Computed values

We ran r2SCAN with HSE06 band edges on Pt substituting for Ga (Pt$_{Ga}$) in GaAl$_{3}$P$_{4}$ (No. 215) (alloy with an ordered atomic arrangement) (remark: spin-orbit coupling matters here, and is left out; less sure for a partly filled d or f shell) and found that its charge-state transition level (1+/0) referenced to the VBM is 0.65 eV, its charge-state transition level (1+/0) under the CBM is 1.66 eV, its charge-state transition level (0/1-) referenced to the VBM is 1.38 eV, its charge-state transition level (0/1-) under the CBM is 0.93 eV, its charge-state transition level (1-/2-) referenced to the VBM is 1.91 eV and its charge-state transition level (1-/2-) under the CBM is 0.40 eV. When an ordered monolayer of the thiol C6H6S (R-SH → RS* + H*, R = phenyl, H* on a surface anion) on adsorbate-free rutile-type SnO$_{2}$(110) (areal density 2.33 nm⁻², 1-molecule supercell) is calculated with r2SCAN+rVV10 on rev-vdW-DF2 geometries (remark: this kind of calculation missed its lab check; sensitive to the slab's thickness; such changes were mostly too negative), the work function shift relative to the uncoated surface, from the vacuum potential step in the absence of band bending is -0.98 eV. We ran DD-RSH-CAM on vanadium substituting for Ti in cubic SrTiO$_{3}$ (remark: this charge state isn't settled) and found that its nearest-neighbour distance d$_{NN}$ of V (neighbour: O), charge -3 is 1.99 Å and its displacement of V from the lattice site in charge state -3 is 0.01 Å. When Bi migration by the vacancy mechanism in MoP (P-6m2) (on P's site, paired with a vacancy of P) is calculated with r2SCAN, the q$_{Bader}$(Bi) at the transition state is -0.13 e, the magnetic moment of Bi at the transition state is 0 μ_B, the relaxation volume ΔV$_{rel}$ at the transition state is 11.5 Å³, the d$_{min}$(Bi-Mo) at the TS is 2.50 Å and the d$_{min}$(Bi-P) at the TS is 2.58 Å. When the formation of [Co(C$_{6}$H$_{18}$N$_{4}$)(H$_{2}$O)$_{2}$]²⁺ from [Co(H$_{2}$O)$_{6}$]²⁺ and C$_{6}$H$_{18}$N$_{4}$ with release of 4 H$_{2}$O in aqueous solution (ligand, in any protonation state: triethylenetetramine) is calculated with r2SCAN-D4/SMD//B3LYP-D4 with no outer waters (remark: the same calculation in ωB97M-V/SMD missed its lab check; the method's mean absolute error on like measurements is 10.1 log units), the log₁₀ K$_{bind}$ (25 °C) is 24.4. We ran r2SCAN on an H atom (neighbours Ga at 1.73 Å (which has 4 O), In at 1.92 Å (4 O), In at 2.35 Å (6 O); nearest O at 2.28 and 2.37 Å) at interstitial H (charge -1; as H on metal; nearest metals Ga at 1.7 Å, In at 1.9 Å, In at 2.3 Å, Zn at 3.2 Å and Ga at 3.5 Å) in amorphous In-Ga-Zn oxide (In:Ga:Zn = 3:1:2) (remark: such values missed their lab check, which had only other elements; a learned potential made the glass; usually not the lowest form at this charge) and found that its nuclear quadrupole coupling constant C_Q of ²H is -0.042 MHz and its EFG asymmetry parameter η is 0.86. When a C atom (in C3H9Si; bonded to 3 H and Si; one of 3 alike) of reacted SiMe3Cl (split into C3H9Si (on O) and Cl (on La)) on hydroxylated hexagonal La2O3(0001), with 10.0 OH per nm² (coverage 0.83 per nm²) is calculated with r2SCAN ΔSCF on r2SCAN+rVV10 geometries (remark: not checked against measurements; one of several forms of this termination; the surface is metastable, as it has a lower form; other products may be lower; a little less sure, as it converged slowly), the C 1s core-level shift with respect to C bound to 3 H and Si in gaseous trimethylchlorosilane is -2.30 eV and the relaxation contribution to the C 1s BE shift relative to C bonded to 3 H and Si in the free SiMe3Cl molecule is -1.17 eV. We ran r2SCAN on a Ga dangling bond with three N back-bonds where Ge replaces the Ga, near the SiO$_{2}$/GaN interface on the polar faces (0.6 Å deep in GaN, interface 1, Ga-face (0001) GaN/SiO$_{2}$) (remark: one site in one model; the same calculation in HSE06 missed its lab check) and found that its +1/0 trap level above the GaN valence band edge is 1.17 eV. We ran rev-vdW-DF2 on surface decomposition of CH$_{3}$CCH$_{3}$* to CH$_{3}$CCH$_{2}$* + H* on the Al termination of Ni$_{2}$Al$_{3}$(10-11) (remark: not checked against measurements) and found that its energy of reaction with all species adsorbed separately is 0.09 eV. When an O atom (bonded to 3 In at 2.12 to 2.18 Å) in amorphous oxide of In and Zn in the atomic ratio 2:1 (quenched sample no. 5, free of defects) is calculated with LAK on r2SCAN geometries (remark: such values missed their lab check; a learned potential made the glass), the electric quadrupole coupling constant C_Q of the O-17 nucleus is 2.76 MHz. When an O atom (neighbours Zn at 1.97 Å (which has 4 O), In at 2.10 Å (6 O), In at 2.14 Å (5 O), In at 2.40 Å (6 O)) in amorphous oxide of In and Zn in the atomic ratio 1:2 (undefected host, quenched structure no. 1, broadening width 1 eV, energies corrected to reproduce the experimental peak in ZnO) is calculated with r2SCAN with a full core hole (remark: such values missed their lab check; a learned potential made the glass), the leading-edge position of the O K-edge XAS at σ$_{abs}$ = 0.25 Mb is 531.75 eV, the absorption-weighted mean photon energy ⟨E⟩ at the O K edge from 528 to 548 eV is 538.46 eV, the O K-edge NEXAFS peak position (1st of 3) is 533.4 eV, the position of the 2nd of 3 oxygen K-edge absorption peaks is 537.2 eV and the O K-edge photoabsorption peak location (no. 3 of 3) is 544.1 eV. When diffusion of the pair of substitutional Ti and a vacancy on Al sites along the Σ5 (310)[001] symmetric tilt grain boundary in CsCl-type RhAl is calculated with r2SCAN (remark: not checked against measurements), the activation energy for migration along [001] is 1.88 eV, the activation energy for migration along [1-30] is 3.85 eV, the lowest activation energy for migration along the boundary minus that in the bulk is -1.02 eV and the migration barrier in the easiest direction minus the bulk's, plus the segregation energy is -1.84 eV. When the recoil ejection of Si from the surface of Si(100)-(2×1) with one OH–H pair on every dimer, OH all on the same side of the row (surface-normal outward recoil, E$_{r}$ = 14.11 eV, Si with 4 Si-Si bonds to the surface, 3.26 Å below the topmost atom, lateral cell 1.18 nm², 0 K, one trajectory) is calculated with r2SCAN molecular dynamics, the force pulling the Si atom back toward the surface at 53.76 fs is 1.12 eV/Å, the force pulling the Si atom back toward the surface at 65.36 fs is 1.01 eV/Å, the force pulling the Si atom back toward the surface at 77.36 fs is 0.88 eV/Å, the force pulling the Si atom back toward the surface at 90.86 fs is 0.57 eV/Å, the force pulling the Si atom back toward the surface at 105.86 fs is 0.28 eV/Å and the force pulling the Si atom back toward the surface at 120.86 fs is 0.19 eV/Å. When Sc on Si's site next to interstitial F in 4H-SiC (P63mc) (4H polytype, charge -1, spin 1/2, on the quasi-cubic site of Si, about C1 symmetry, nucleus: Si with 1 F at 1.88 Å and 4 C at 1.89 to 1.97 Å, 1.92 Å from the atom with the most spin) is calculated with DD-PBE0 on HSE06 geometries (remark: this charge is never the stable one; the isotropic part lacks core polarization), the Fermi-contact hyperfine coupling a for silicon-29 is 24.7 MHz and the anisotropic part b of the silicon-29 hyperfine interaction (where A∥ = a + 2b) is -0.60 MHz. We ran ωB97M-V/SMD//B3LYP-D4 on bond-breaking attack by two HF on the Si–C bond of the low-k SiOCH model cluster Si(OH)$_{2}$F–CH$_{3}$ in water (microsolvated by 3 additional H2O, c(preassociated etchant) = 1 mol/L, associative path) (remark: this method missed its lab check; B3LYP-D4 and ωB97M-V disagree, so the saddle may be misplaced) and found that its effective activation Gibbs energy at 25 °C (maximum rise above the lowest preceding minimum, reactants included) is 138.2 kJ mol⁻¹ and its common logarithm of the transition-state theory (TST) rate per bond per second with 1 molar pre-associated etchant at 25 °C is -11.4. We ran r2SCAN-D4//ωB97X-D3(BJ) on the gas-phase dissociation MnCp(C2H4)(CO)2 → MnCp(CO)2 + C2H4 (remark: not checked against measurements; the double hybrid and the other functionals disagree; a ground state's spin is unsure) and found that its energy required to break the bond at T = 0 K is 1.47 eV. We ran r2SCAN + T-matrix on Au substituting for Hf (Au$_{Hf}$) in m-HfO$_{2}$ (q = -3, off-site relaxation to a geometry resembling Au_i + neighboring vacancy) (remark: not checked against measurements; the defect's scattering is probably a little low; a charged defect's resonance can depend on the cell's size; the host's anharmonic force constants fit less well than usual) and found that its lowest resonance frequency in phonon scattering from the phase shifts, including broad resonances is 1.7 THz. When the protonolysis reaction Ga(CH$_{3}$)$_{2}$Cl(g) + HCl(g) → Ga(CH$_{3}$)Cl$_{2}$(g) + CH$_{4}$(g) is calculated with PW6B95-D3(BJ)//ωB97X-D3(BJ), the enthalpy change from reactants to products at 298 K is -129.1 kJ mol⁻¹. When the O self-interstitial adjacent to Si substituting for Al (O$_{i}$–Si$_{Al}$) in alpha-Al$_{2}$O$_{3}$ (charge 0, spin 1/2, about C1 symmetry, nucleus: Al with 7 O at 1.87 to 2.15 Å, 1.87 Å from the atom with the most spin) is calculated with HSE06 (remark: this charge is never the stable one; the isotropic part lacks core polarization), the principal ²⁷Al hyperfine coupling of smallest magnitude is -29.4 MHz, the principal ²⁷Al hyperfine coupling of second-largest magnitude is -31.1 MHz and the largest-magnitude principal component of A(²⁷Al) is -32.8 MHz. When the removal of one surface atom as In(g) on initially clean InP(110) after adsorption of 16.3 O atoms per nm² (lateral cell area of 1.47 nm²) is calculated with rev-vdW-DF2//r2SCAN+rVV10 (remark: not checked against measurements; a rebuilt layer, which a real surface needn't reach; an upper bound), the ΔE$_{removal}$ at the most favorable site found, with any ligands drawn from the surface is 6.73 eV. When the reaction In(CH3CN)* + 3 F* → In vacancy + InF3(CH3CN)(g) at a top In atom (originally bonded to 6 F) on InF$_{3}$ surface with (01-12) orientation (lateral cell area of 1.17 nm²) is calculated with r2SCAN+rVV10 (remark: not checked against measurements), the desorption energy (E$_{des}$) of the etch product is 4.76 eV. When an ordered monolayer of the thiol C11H25NS (R-SH → RS* + ½ H2, R = 11-aminoundecyl) on clean Rh(111) single-crystal surface (areal density 4.02 nm⁻², 1-molecule supercell) is calculated with optB88-vdW on rev-vdW-DF2 geometries (remark: not checked against measurements), the reaction energy per molecule relative to the uncoated surface and gas-phase molecules (negative = favorable) is -3.31 eV. When He trapped at a vacancy of Si in WSi2 (I4/mmm) (He next to 9 Si and 5 W) is calculated with r2SCAN (remark: rough, from a coarse k-mesh), the defect relaxation volume is 1.4 Å³. We ran r2SCAN on interstitial Fe (Fe$_{i}$) diffusion in α-quartz GeO$_{2}$ (No. 152) (path: the lowest for long-range travel along one line, charge +3) (remark: the supercell may bias an open shell's anisotropy; not checked against measurements) and found that its strain derivative of the migration barrier for biaxial strain in the (001) plane (tensile positive) is -45 meV/%, its smallest signed change in migration barrier per unit tensile strain over all orientations, uniaxial stress along [100] is -38 meV/% and its largest (most positive) strain coefficient of the migration energy among orientations, under uniaxial tension along [100] is 23 meV/%. When the bimolecular gas-phase exchange TaCl$_{5}$ + In(CH$_{3}$)$_{3}$ → Ta(CH$_{3}$)Cl$_{4}$ + In(CH$_{3}$)$_{2}$Cl is calculated with ωB97X-D3(BJ), the R_Ta–Cl (reacting bond in reactant 1) is 2.27 Å, the first-reactant Mayer bond order for the Ta–Cl bond that undergoes reaction is 1.22, the net charge on the Ta atom in reactant 1 by Hirshfeld partitioning is 0.61 e, the reacting In-C bond distance in reactant 2 is 2.15 Å, the Mayer bond order (MBO) of the reactive In–C bond in the second reactant is 1.03 and the charge on the indium centre in the second reactant by Hirshfeld partitioning is 0.60 e. We ran HSE06 on B migration by the vacancy mechanism in zinc-blende GaSb (F-43m) (path: the lowest for long-range travel, on Ga's site, paired with a vacancy of Ga, charge -3) (remark: not checked against measurements) and found that its lowest principal value of the elastic dipole difference, saddle point minus orientation-averaged ground state (positive = expansive) is -6.6 eV, its middle principal value of the elastic dipole difference between the transition state and the orientational average of the ground state, positive for expansion is 2.5 eV and its maximum eigenvalue of the elastic dipole difference P$_{saddle}$ − ⟨P$_{gs}$⟩, with ⟨ ⟩ the average over orientations (positive = expansive) is 4.2 eV. When Pt substituting for vanadium (Pt$_{V}$) in V$_{2}$N (No. 162) (Δμ$_{i}$ ≤ 0 and vacancy E$_{f}$ ≥ 0 as the only bounds on the rich limits, no limits from other compounds) is calculated with optB86b-vdW on r2SCAN geometries (remark: not checked against measurements), the Pt impurity formation energy in the V-rich limit, referenced to bulk Pt is 3.11 eV and the Pt impurity formation energy in the N-rich limit, referenced to bulk Pt is 1.47 eV. When a Ga atom (bonded to 5 O; 3.31 Å from the defect) at interstitial H (charge -1; as H on metal; nearest metals Ga at 1.6 Å, Zn at 1.8 Å, Ga at 3.1 Å, In at 3.2 Å and Ga at 3.3 Å) in amorphous 1:3:2 indium-gallium-zinc oxide is calculated with HSE06 on r2SCAN geometries (remark: such values missed their lab check; a learned potential made the glass; usually not the lowest form at this charge), the ⁷¹Ga quadrupole coupling C_Q (eQV_zz/h) is 15.9 MHz. We ran PBEsol + non-self-consistent spin-orbit coupling on rescaled r2SCAN geometries on an unsupported 0.57-nm-thick nanosheet with (001) faces, made of TaP (No. 109) (4-atomic-layer slab, asymmetric termination, ordered Cl adsorption on the Ta-terminated top side at a coverage of 9 × 10¹⁴ atoms/cm²) and found that its electronic density of states D(E$_{F}$) per atom of the conducting material is 0.644 states/(eV atom). We ran HSE06 on r2SCAN+rVV10 geometries on P42/nmc tetragonal ZrO$_{2}$:(Y,Cl), Y on 3.12% of cation sites, Cl on 1.56% of anion sites (cell and ions relaxed to zero stress, single Zr$_{31}$YO$_{63}$Cl SQS cell) (remark: not checked against measurements) and found that its calculated band gap (counting any defect levels) is 5.57 eV. When the recoil ejection of AlCl from the surface of Cl-modified Al(110) (13.3 Cl nm⁻² added to the bare surface) (kick along the outward normal to the group fragment of 1 Al and 1 Cl as a whole with ligands that it shared with its neighbours, which has 6 Al-Al and 1 Cl-Al bonds to the surface and whose Al lies 5.69 Å below the highest atom, 0.90 nm² cell at 0 K) is calculated with r2SCAN+rVV10 on r2SCAN geometries (remark: the same calculation in r2SCAN missed its lab check on differences between elements' cohesive energies), the frozen-atom removal energy (to take neutral fragment of 1 Al and 1 Cl far away with every atom frozen) is 4.39 eV. When an In atom (bonded to 6 O; to 5 O without the defect; 3.36 Å from the defect) at interstitial H (charge -1; as H on metal; nearest metals Ga at 1.5 Å, Ga at 2.8 Å, Ga at 3.0 Å, Ga at 3.3 Å and In at 3.4 Å) in amorphous oxide of In and Ga in the atomic ratio 1:2 is calculated with HSE06 on r2SCAN geometries (remark: such values missed their lab check, which had only other elements; a learned potential made the glass; usually not the lowest form at this charge), the ¹¹⁵In quadrupolar coupling constant C_Q is -191 MHz.